Calculated properties

## Au3NaTe4Zr (Imm2, orthorhombic)
WC results
remark: doubtful: it includes the strain energy of another functional's geometry
heat of formation: -0.39 eV per atom